- SiO<sub>2</sub>(101) surface (α-cristobalite) bearing 4.9 OH/nm² as single silanols, reaction O-H* + SiMe3(NEt2) → O-SiMe2(NEt2)* + CH4 (first ligand exchange), periodic surface cell, 1.63 nm²: RPBE//r²SCAN+rVV10 (remark: r2SCAN+rVV10 missed its lab check on barriers) energy barrier measured from the adsorbed state 2.11 eV, transition-state energy relative to the separated reactants 2.32 eV, reverse activation energy from the adsorbed products 3.03 eV, overall activation energy, largest rise from any state to a later one, with desorption included 2.32 eV
- dimer-reconstructed Si(100)-(2×1) surface with each dimer atom capped by one F, etch step (*Si)GeF3 + F(g) → *Si• + GeF4(g) (F• breaking the last Ge-Si back bond, from the Ge side; once the site has reacted with 2 F2; Ge in place of the reacting Si atom), 1.18 nm^2 surface supercell: r²SCAN+rVV10 (remark: this method missed its lab check on barriers; no saddle was found; semilocal DFT tends to lower or remove radicals' barriers) activation barrier relative to the initial state 0.00 eV
- (100) surface of Si<sub>0.5</sub>Ge<sub>0.5</sub> in the 2×1 reconstruction with one H at each end of every dimer, etch step (*GeH)(*Si)2SiH + H2O(g) → (*Si)2SiH(OH) + *GeH2 (H2O breaking the Si-Ge dimer bond), Si site with initial bond lengths Si–H 1.49 Å, Si–Si 2.35 and 2.36 Å, Si–Ge 2.46 Å, cleavage of the 2.46 Å bond, 1.22 nm² surface cell: HSE06-D3(BJ)//r²SCAN+rVV10 with a ωB97M-V cluster correction (remark: r2SCAN+rVV10 missed its lab check on barriers; one random arrangement of the alloy) activation energy E<sub>a</sub> with respect to the adsorbed reactant state 1.22 eV, transition-state energy relative to the separated reactants 1.03 eV, reverse barrier height 1.79 eV, overall E<sub>a</sub> (max. rise from any state to a later state) 1.22 eV